copper indium gallium oxide Cu4InGa3O8 [P-3m1, #164], +1% equibiaxial strain in (10-10)
functional: DFT-PBEsol
atomic volume: 11.7 A^3/atom